Calculated properties

According to r2SCAN, Y2Ni2Al [Immm] has a formation energy of -0.54 eV per atom.
At the HSE06 level, SrAlSnH [P3m1] shows a formation energy of -0.51 eV per atom.
At the PBEsol+D3 level, Ag2GaBTe3Se [P1] shows a formation energy of -0.03 eV per atom.
According to r2SCAN, Zn2TeSe [Cm] has a formation energy of -0.55 eV per atom.
At the PBEsol level, Cs2SnCl3Br [I4mm] shows a formation energy of -1.62 eV per atom.
According to r2SCAN+SOC, HfNbGaC [P-3m1] has a formation energy of -0.75 eV per atom.
According to MACE-MPA-0 (machine-learned potential), HfTiNS [P-3m1] has a formation energy of -1.58 eV per atom.
According to rVV10, Si7C [Cm] (remark: doubtful: it includes the strain energy of another functional's geometry) has a formation energy of 0.21 eV per atom.
At the r2SCAN level, TiNb2MoN4 [Pmm2] shows a formation energy of -1.24 eV per atom.
At the WC level, hR24-tungsten triboride shows a formation energy of -0.34 eV per atom.
According to optB88-vdW, Pb4S3Te [Cmmm] (remark: doubtful: it includes the strain energy of another functional's geometry) has a formation energy of -0.61 eV per atom.
At the LDA level, Mo3S4SeTe [Cm] (remark: doubtful: it includes the strain energy of another functional's geometry) shows a formation energy of -0.88 eV per atom.